Simulation summary

crystal; symmetry; case; functional; cell parameter a [Å]; c lattice constant [Å]; ρ_calc [g/cm³]; mean NN distance [Å]; distance from gallium to the closest atom in its first coordination shell [Å]; maximum distance from Ga to its first-shell neighbors [Å]
Ga1 S2 Se2 V1; No. 115; biaxially strained by -4.5% in the (001) plane; PBE+D3(BJ); 3.369; 11.71; 4.282; 2.293; 2.384; 2.384